Computed values

formula; space group; case; method; remark; result
GeHfS (100); #129; 5.4 Å film; HSE; doubtful: it includes the strain energy of another functional's geometry; surface energy per unit area 1.55 J/m2
Ba3Au4; Immm; (010) surface, 11.7 Å film; r²SCAN+D3(BJ); -; D(E) averaged from about 0.2 eV below to about 0.2 eV above EF 0.540 states/eV per atom
Ca₂InIr₂Sn₃ (010); #8; 8.7 Å film; r²SCAN; -; work function Φ 3.99 eV
SnGe11Si2; Cm; neutral Ge vacancy (site 9 of 11), 42-atom cell, from the pure elements; r²SCAN; doubtful; defect formation energy 2.58 eV
Co2PtNi2Al5; -; (101) film, about 8 Å thick (on the ordered crystal's own axes), with Cu for the outermost Al; GGA-PBEsol; -; "⟨dNN⟩ 2.436 angstrom; z_max − z_min of the atomic positions 7.736 angstrom; distance from a substituted site to the nearest host atom in the film 2.441 angstrom"
tetragonal scheelite BiO₄V; -; P substituting for Bi (P_{Bi}), 1 in 4; r²SCAN; -; "calculated maximum bandgap in the neighbourhood of the Fermi energy 1.861 eV; calculated E_LUMO − E_HOMO 1.861 eV"
AlAsC₂Mn₄; #187; -; DFT-LDA; -; magnetization M 0.85 μB/atom
trirutile O₆V₂W; -; Mo substituting for W (Mo_{W}), 1 in 4; HISS; -; "M_tot per cell 16 Bohr magnetons; max. atomic spin moment ms 1.636 Bohr magnetons"
AsNOSi₂; #4; -; GGA-PBEsol; -; 50th-percentile optical transition energy 5.393 eV
Nb₃Ta₄; #191; -; r²SCAN+SOC; -; calculated VBM–CBM gap 0.00 eV
MoTaW₂; #44; neutral vacant Mo site (Va_{Mo}), 36-atom cell; r²SCAN; -; D(E) averaged from about 0.4 eV below to about 0.4 eV above EF 0.502 states/eV per atom
La2OS2; Cmc21; -; PBEsol+D3; doubtful: it includes the strain energy of another functional's geometry; ΔEf -2.83 eV per atom
CdMg₂O₄Zn; #123; neutral vacant Mg site (Va_{Mg}) (site 2 of 2), 32-atom cell; r²SCAN; -; "mean outward NN displacement Δr around the defect 0.181 angstrom; displacement d_max of the most displaced host atom 0.316 angstrom"
IrSb₂Zr₆; #189; -; GGA-PBEsol; -; "elastic modulus C33 190.5 GPa; elastic modulus C44 80.83 GPa; Hill-averaged Poisson ratio 0.282"
Ca3PtZn3; P-1; Cu substituting for Pt, 1 in 4; r²SCAN; -; "lattice parameter along the a axis 4.235 angstrom; length of lattice vector b 5.788 angstrom; lattice parameter c 14.57 angstrom; average nearest-neighbor distance at the 4-coordinate dopant site 2.514 angstrom; relative change in mean atomic volume -0.208 %"
C₅Ta₂Ti₃ (010); #71; 4.4 Å film; PET-OMat-S (machine-learned potential); -; surface energy per unit area 1.65 J/m2
BiBr₆InTl₂; #146; -; HSE; -; "calculated maximum bandgap in the neighbourhood of the Fermi energy 2.284 eV; calculated E_LUMO − E_HOMO 2.284 eV"
Zn2InAl3O8; P1; Ti substituting for Al (site 3 of 3), 1 in 6; PET-OMat-S (machine-learned potential); -; substitution energy E_sub 0.93 eV
C₇Hf₆Nb; #166; -; TM; -; D(E) averaged from about 0.4 eV below to about 0.4 eV above EF 0.196 states/eV per atom
Br₄Cu₂KLi; #23; Mg substituting for Li (Mg_{Li}), 1 in 4; MACE-MPA-0 (machine-learned potential); -; substitution energy E_sub 0.42 eV
Ba2Ti6O13; C2/m; Rb substituting for Ba, 1 in 4; r²SCAN; -; D(E) averaged from about 0.4 eV below to about 0.4 eV above EF 0.306 states/eV per atom
Ta3TiC2Sn2; P3m1; (11-20) surface, 4.8 Å film; GGA-PBEsol; -; D(E) averaged from about 0.2 eV below to about 0.2 eV above EF 0.492 states/eV per atom
pilsenite (Bi4Te3); R-3m; (11-20) surface, 11.2 Å film; r²SCAN; doubtful: it includes the strain energy of another functional's geometry; surface energy per unit area 0.47 J/m2
C₂N₂Nb₃Ta (11-20); #187; 6.0 Å film; r²SCAN; -; "⟨dNN⟩ 2.070 angstrom; distance between the top and bottom atomic planes of the slab 4.507 angstrom; minimum atomic pair distance r_min 1.984 angstrom"